Calculations on Cu2PdPt5 (No. 139) with r2SCAN meta-GGA yield a formation energy per atom of -0.1 eV per atom.

With r2SCAN meta-GGA, we obtain for Cd3Mg2Se4Te2Zn (No. 1) a formation energy per atom of -0.9 eV per atom.

With rVV10, we obtain for Pt3S6Se2Sn (No. 156) a formation energy per atom of -0.4 eV per atom.

Calculations on P2Rh2Sr (No. 154) with r2SCAN+rVV10 (remark: doubtful: it includes the strain energy of another functional's geometry) yield a formation energy per atom of -1.1 eV per atom.